Calculated properties

reaction Mo((CH3)3CN)2Cl2* → Mo((CH3)3CN)Cl2* + (CH3)3CN* on Mo(110) / harmonic transition-state theory on optB88-vdW//rev-vdW-DF2 (remark: the same calculation in rev-vdW-DF2 missed its lab check on barriers; the barrier may be far too high, as the path may not begin at the reactant's lowest pose; it probably has a faster way to split; further bonds break past the saddle) / decadic logarithm of the forward rate coefficient in s⁻¹ at 200 °C: 6.9 / decadic logarithm of the forward rate coefficient in s⁻¹ at 300 °C: 7.7 / decadic logarithm of the forward rate coefficient in s⁻¹ at 400 °C: 8.3 / log10 of the reaction probability per gas-surface collision at 300 °C: 0.0
the reaction Ru(tmm)* → Ru(CH2C(CH)CH2)* + H* on Ru(0001), tmm: trimethylenemethane / harmonic transition-state theory on rev-vdW-DF2 (remark: this method missed its lab check on barriers) / decadic logarithm of the forward rate coefficient in s⁻¹ at 200 °C: 9.2 / decadic logarithm of the forward rate coefficient in s⁻¹ at 300 °C: 9.9 / decadic logarithm of the forward rate coefficient in s⁻¹ at 400 °C: 10.4 / log10(k_rev/s⁻¹) at 300 °C, per site at unit coverages: 6.4
the reaction CH3C(CH)CH3* → CH3C(C)CH3* + H* on Rh(111) / harmonic transition-state theory on RPBE//rev-vdW-DF2 / decadic logarithm of the forward rate coefficient in s⁻¹ at 200 °C: 12.7 / decadic logarithm of the forward rate coefficient in s⁻¹ at 300 °C: 12.8 / decadic logarithm of the forward rate coefficient in s⁻¹ at 400 °C: 12.9 / log10(k_rev/s⁻¹) at 300 °C, per site at unit coverages: 7.4